Calculations on Si2CGe (space group Cm, monoclinic) with DFT-PBEsol yield a minimum first-shell coordination distance d_min of C of 1.904 Å and a d_max from C to its first coordination shell of 1.992 Å.